First-principles data

According to ωB97M-V/SMD//B3LYP-D4, the oxidation of the Ge–H bond in the SiGe cluster model Ge(SiH3)2F–H by HO2⁻ in water (stepwise oxidative pathway, 1 M etchant, 3 added explicit waters) (remark: this method missed its lab check; no saddle was found, so a constrained structure stands in for it) has a ΔE‡_el (separated reactants → TS1, Ge-O bond formation) of -30.9 kJ mol⁻¹.